Simulation summary

hybrid DFT (HSE06) predicts that a gallium antisite on the arsenic site neighboring tellurium on the arsenic site in GaAs (gallium(III) arsenide) (charge 0, spin 1/2, about Cs symmetry, nucleus: Ga with 4 As at 2.46 Å, 6.18 Å from the atom with the most spin) (remark: the isotropic part lacks core polarization) has a ⁶⁹Ga isotropic hyperfine coupling of 43.0 MHz and an anisotropic part (A∥ − a<sub>iso</sub>)/2 of the ⁶⁹Ga hyperfine interaction of 7.34 MHz. r²SCAN on HSE06 geometries predicts that lithium on the gallium site neighboring the nitrogen vacancy in GaN (gallium(III) nitride) (charge 0, spin 1/2, about Cs symmetry, nucleus: Ga with 4 N at 1.93 to 1.98 Å, 3.09 Å from the atom with the most spin, mean of 2 alike) (remark: this charge is never the stable one; rough, as it's sensitive to the k-mesh; the isotropic part lacks core polarization; in a test radical the isotropic part was over 25% off the all-electron value) has a ⁶⁹Ga isotropic hyperfine coupling of 31.2 MHz and an anisotropic part (A∥ − a<sub>iso</sub>)/2 of the ⁶⁹Ga hyperfine interaction of 2.34 MHz. PBEsol on HSE06 geometries gives lithium on the gallium site neighboring interstitial hydrogen in β-gallium(III) oxide (charge +1, spin 1, on the Ga site with 4 O at a mean 1.84 Å, about Cs symmetry, nucleus: Ga with 4 O at 1.83 to 1.86 Å, 3.26 Å from the atom with the most spin, mean of 2 alike) (remark: the isotropic part lacks core polarization) a ⁶⁹Ga isotropic hyperfine coupling of -12.4 MHz and an anisotropic part (A∥ − a<sub>iso</sub>)/2 of the ⁶⁹Ga hyperfine interaction of 0.38 MHz.